DFT results

formula & space group & theory & L* (CIELAB colour) & color coordinate a* & b* coordinate in CIELAB colour space & CIELAB chroma C* \\
\hline
CaGaAl & C2/m & r2SCAN & 81 & -1 & -3 & 3 \\
Y$_2$MnGaC & P4/mmm & r2SCAN & 76 & -2 & 1 & 3 \\
WMn$_2$B$_4$ & Immm & r2SCAN & 78 & 1 & 2 & 2 \\
MgHfCoNi & F-43m & r2SCAN & 77 & -1 & 10 & 10 \\
ErV$_2$Ga$_4$ & I4/mmm & r2SCAN & 78 & -1 & -1 & 1 \\
Y$_2$Rh$_5$InAl$_2$ & P4/mbm & r2SCAN & 79 & 0.00 & 12 & 12 \\
BaZn4Ga2 & Cmmm & r2SCAN & 84 & 1 & -3 & 3 \\
Sc2MnZnC & P4/mmm & r2SCAN & 73 & -3 & 0.00 & 3 \\
Mg$_3$Pt$_2$AuGa$_3$ & P$\bar{6}$2m & r2SCAN & 90 & -4 & 8 & 9 \\
Fe$_2$Zn & I4$_1$/amd & r2SCAN & 83 & 0.00 & 6 & 6 \\
YCu$_2$ & P6/mmm & r2SCAN & 87 & 2 & 27 & 27 \\
Ca$_3$Au$_3$Ga$_2$ & Cmcm & r2SCAN & 83 & -1 & 6 & 6 \\
Ti3CoAl2C & Fd-3m & r2SCAN & 76 & 1 & 4 & 4 \\
Ta$_2$Ni$_2$Ir & P4/mbm & r2SCAN & 76 & 2 & -1 & 2 \\
Hf$_5$ZrZn$_4$ & P4/mmm & r2SCAN & 79 & 0.00 & 0.00 & 0.00 \\
SrNi$_5$B$_2$ & Immm & r2SCAN & 81 & 1 & 3 & 3 \\